Compound; Space group; Case; Method; Result
Rb2Ca2AsSb; P4mm; -; DFT-PBEsol; "mean high-frequency relative permittivity 6.135; mean long-wavelength refractive index 2.477"
SnCuY3S7; No. 173; biaxial ε_∥ = +3%, (0001) plane; r²SCAN+D3(BJ)-ATM; "mean high-frequency relative permittivity 7.033; mean long-wavelength refractive index 2.652; birefringence Δn (n_e − n_o) -0.016"